Calculated properties

crystal & system & method & remark & result \\
\hline
surface decomposition of AlClF* to AlCl* + F* on the Al termination of RuAl(100) & - & harmonic transition-state theory on rev-vdW-DF2 & this method missed its lab check on barriers & log10 of the forward rate constant in s⁻¹ (200 °C) 6.5; log10 of the forward rate constant in s⁻¹ (300 °C) 7.6; log10 of the forward rate constant in s⁻¹ (400 °C) 8.5; log10 of the backward rate constant in s⁻¹ (300 °C, per site at unit coverages) 10.3 \\
surface reaction MoO$_2$Cl$_2$_ads + Si_ads → MoO$_2$Cl_ads + SiCl_ads on Si-terminated tetragonal MoSi$_2$(112) & - & harmonic transition-state theory on r²SCAN+rVV10//rev-vdW-DF2 & the same calculation in rev-vdW-DF2 missed its lab check on barriers; the surface itself rearranges & log10 of the forward rate constant in s⁻¹ (200 °C, per site at unit coverages) 6.9; log10 of the forward rate constant in s⁻¹ (300 °C, per site at unit coverages) 7.9; log10 of the forward rate constant in s⁻¹ (400 °C, per site at unit coverages) 8.7; log10 of the backward rate constant in s⁻¹ (300 °C, per site at unit coverages) 1.2 \\
the reaction hfac* + O* → CF3C(O)CC(CF3)O* + OH* on Ru(0001) & hfac: hexafluoroacetylacetonate & harmonic transition-state theory on RPBE//rev-vdW-DF2 & a much lower path may exist & log10 of the forward rate constant in s⁻¹ (200 °C, per site at unit coverages) -1.5; log10 of the forward rate constant in s⁻¹ (300 °C, per site at unit coverages) 1.2; log10 of the forward rate constant in s⁻¹ (400 °C, per site at unit coverages) 3.1; log10 of the backward rate constant in s⁻¹ (300 °C, per site at unit coverages) 4.4 \\
reaction Ir(acac)3* → Ir(acac)2* + acac* on Al/Ir-terminated IrAl(110) & acac: acetylacetonate & harmonic transition-state theory on optB88-vdW//rev-vdW-DF2 & the same calculation in rev-vdW-DF2 missed its lab check on barriers; DFT didn't follow the whole path & log10 of the forward rate constant in s⁻¹ (200 °C) 5.0; log10 of the forward rate constant in s⁻¹ (300 °C) 6.5; log10 of the forward rate constant in s⁻¹ (400 °C) 7.6; log10 of the backward rate constant in s⁻¹ (300 °C, per site at unit coverages) -10.9; log10 of the reaction probability per collision from the gas (300 °C) -2.5 \\
splitting of chemisorbed CH$_2$CHCH into adsorbed CHCHCH and a hydrogen adatom on Al-terminated θ-CuAl$_2$(001) & - & harmonic transition-state theory on optB88-vdW//rev-vdW-DF2 & the same calculation in rev-vdW-DF2 missed its lab check on barriers & log10 of the forward rate constant in s⁻¹ (200 °C) 3.7; log10 of the forward rate constant in s⁻¹ (300 °C) 5.3; log10 of the forward rate constant in s⁻¹ (400 °C) 6.5; log10 of the backward rate constant in s⁻¹ (300 °C, per site at unit coverages) 5.3 \\
reaction Rh(CH2CHCHCH2)(Cp)* + O* → Rh(CH2CHCHCH)(Cp)* + OH* on Rh(111) & - & harmonic transition-state theory on r²SCAN+rVV10//rev-vdW-DF2 & the same calculation in rev-vdW-DF2 missed its lab check on barriers; the slab's lower magnetic state isn't used & log10 of the forward rate constant in s⁻¹ (200 °C, per site at unit coverages) -2.6; log10 of the forward rate constant in s⁻¹ (300 °C, per site at unit coverages) 0.1; log10 of the forward rate constant in s⁻¹ (400 °C, per site at unit coverages) 2.0; log10 of the backward rate constant in s⁻¹ (300 °C, per site at unit coverages) -3.9 \\
EtCp* + O* → cyclo[C(CHCH$_3$)CHCHCHCH]* + OH* on Co(0001) & - & harmonic transition-state theory on rev-vdW-DF2 & this method missed its lab check on barriers & log10 of the forward rate constant in s⁻¹ (200 °C, per site at unit coverages) 2.3; log10 of the forward rate constant in s⁻¹ (300 °C, per site at unit coverages) 4.2; log10 of the forward rate constant in s⁻¹ (400 °C, per site at unit coverages) 5.5; log10 of the backward rate constant in s⁻¹ (300 °C, per site at unit coverages) 5.1 \\
H transfer from adsorbed SiH$_2$I to the Si/Ti-terminated C54-TiSi$_2$(131) surface (unit cell with a < b < c) to give SiHI* and H* & - & harmonic transition-state theory on rev-vdW-DF2 & this method missed its lab check on barriers; the barrier may be too low, as DFT didn't follow the whole path & log10 of the forward rate constant in s⁻¹ (200 °C) 7.6; log10 of the forward rate constant in s⁻¹ (300 °C) 8.5; log10 of the forward rate constant in s⁻¹ (400 °C) 9.2; log10 of the backward rate constant in s⁻¹ (300 °C, per site at unit coverages) 6.8 \\
the reaction H2O* → OH* + H* on Ni-terminated δ-Ni2Si(100) (axes b < a < c) & - & harmonic transition-state theory on rev-vdW-DF2 & this method missed its lab check on barriers & log10 of the forward rate constant in s⁻¹ (200 °C) 3.1; log10 of the forward rate constant in s⁻¹ (300 °C) 4.7; log10 of the forward rate constant in s⁻¹ (400 °C) 5.8; log10 of the backward rate constant in s⁻¹ (300 °C, per site at unit coverages) 2.6; log10 of the reaction probability per collision from the gas (300 °C) -4.9 \\
the reaction Ta(CH3O)2(NH)* + H* → Ta(CH3O)(NH)* + CH3OH* on N-terminated ε-TaN(10-11) & - & harmonic transition-state theory on rev-vdW-DF2 & this method missed its lab check on barriers; the saddle is only one stage's, and another may be higher; DFT didn't follow the whole path & log10 of the forward rate constant in s⁻¹ (200 °C, per site at unit coverages) -17.9; log10 of the forward rate constant in s⁻¹ (300 °C, per site at unit coverages) -12.3; log10 of the forward rate constant in s⁻¹ (400 °C, per site at unit coverages) -8.4; log10 of the backward rate constant in s⁻¹ (300 °C, per site at unit coverages) 4.4 \\
the reaction CH3CH2CH3* → CH3CH2CH2* + H* on Sc/Si-terminated ScSi(010) (axes c < a < b) & - & harmonic transition-state theory on optB88-vdW//rev-vdW-DF2 & the same calculation in rev-vdW-DF2 missed its lab check on barriers; the program warned about an electronic state & log10 of the forward rate constant in s⁻¹ (200 °C) 1.8; log10 of the forward rate constant in s⁻¹ (300 °C) 3.7; log10 of the forward rate constant in s⁻¹ (400 °C) 5.0; log10 of the backward rate constant in s⁻¹ (300 °C, per site at unit coverages) 2.2; log10 of the reaction probability per collision from the gas (300 °C) -7.9 \\
surface decomposition of SiH$_3$Cl* to SiH$_2$Cl* + H* on the Si termination of Mo$_3$Si(110) & - & harmonic transition-state theory on rev-vdW-DF2 & this method missed its lab check on barriers & log10 of the forward rate constant in s⁻¹ (200 °C) 10.6; log10 of the forward rate constant in s⁻¹ (300 °C) 11.1; log10 of the forward rate constant in s⁻¹ (400 °C) 11.5; log10 of the reaction probability per collision from the gas (300 °C) 0.0 \\
decomposition of surface-bound WO$_2$I$_2$ to surface-bound WOI$_2$ and oxygen adatom on W(110) & - & harmonic transition-state theory on optB88-vdW//rev-vdW-DF2 & the same calculation in rev-vdW-DF2 missed its lab check on barriers & log10 of the forward rate constant in s⁻¹ (200 °C) 6.3; log10 of the forward rate constant in s⁻¹ (300 °C) 7.5; log10 of the forward rate constant in s⁻¹ (400 °C) 8.4; log10 of the backward rate constant in s⁻¹ (300 °C, per site at unit coverages) 4.1; log10 of the reaction probability per collision from the gas (300 °C) 0.0 \\
surface decomposition of SiHOH* to SiOH* + H* on the Si termination of Mo$_5$Si$_3$(110) & - & harmonic transition-state theory on RPBE//rev-vdW-DF2 & the barrier may be too low, as DFT didn't follow the whole path & log10 of the forward rate constant in s⁻¹ (200 °C) 8.9; log10 of the forward rate constant in s⁻¹ (300 °C) 9.5; log10 of the forward rate constant in s⁻¹ (400 °C) 10.0; log10 of the backward rate constant in s⁻¹ (300 °C, per site at unit coverages) 7.1 \\
AlBr* + H* → HBr* + Al* on Al$_3$Ti(110) (Al termination) & - & harmonic transition-state theory on optB88-vdW//rev-vdW-DF2 & the same calculation in rev-vdW-DF2 missed its lab check on barriers; only an estimate, as no saddle converged & log10 of the forward rate constant in s⁻¹ (200 °C, per site at unit coverages) -6.0; log10 of the forward rate constant in s⁻¹ (300 °C, per site at unit coverages) -2.6; log10 of the forward rate constant in s⁻¹ (400 °C, per site at unit coverages) -0.2; log10 of the backward rate constant in s⁻¹ (300 °C, per site at unit coverages) 10.7 \\
the reaction CH3C(CH2)N* → CH2C(CH2)N* + H* on Si-terminated TaSi2(10-12) & - & harmonic transition-state theory on rev-vdW-DF2 & this method missed its lab check on barriers; the surface itself rearranges & log10 of the forward rate constant in s⁻¹ (200 °C) 0.2; log10 of the forward rate constant in s⁻¹ (300 °C) 2.4; log10 of the forward rate constant in s⁻¹ (400 °C) 3.9; log10 of the backward rate constant in s⁻¹ (300 °C, per site at unit coverages) 5.2 \\